{"compound": "an N dangling bond (backed by two Si) near the interface of Si2N2O on Si(001)", "system": "4.6 Å into the amorphous Si2N2O from interface 1", "method": "HISS", "remark": "one site in one model; shallow levels aren't counted", "stable charge across the gap of Si [e]": -1}
{"compound": "glassy InGaZnO4", "system": "O atom (bonded to 2 In and 1 Ga; 3.65 Å from the defect) at interstitial H (charge +1; as a hydroxyl; nearest metals Ga at 2.5 Å, In at 2.6 Å, In at 2.8 Å, Zn at 2.8 Å and Ga at 2.8 Å)", "method": "LAK on r²SCAN geometries", "remark": "such values missed their lab check; a learned potential made the glass", "quadrupole coupling C_Q of ¹⁷O [MHz]": 4.71}
{"compound": "single Rh atom on free-standing monolayer 1H-MoSe2 with a V_MoSe3 vacancy complex (one Mo and three neighbouring Se, cut from the upper face)", "system": "at the transition state for passing through", "method": "r²SCAN+rVV10", "height above the sheet's mid-plane [Å]": -0.14, "Bader charge of Rh [e]": -0.17, "Hirshfeld moment of Rh [μB]": 0.04, "net spin moment [μB]": 1, "shortest Rh-Se distance [Å]": 2.28, "shortest Rh-Mo distance [Å]": 2.63}
{"compound": "gas-phase negative ion formation via e⁻ + CF3SO3H → CF2SO2OH + F⁻", "system": "parent molecule: trifluoromethanesulfonic acid", "method": "ωB97M-V//ωB97X-D3(BJ)", "remark": "not checked against measurements", "thermochemical threshold energy at 0 K [eV]": 1.92}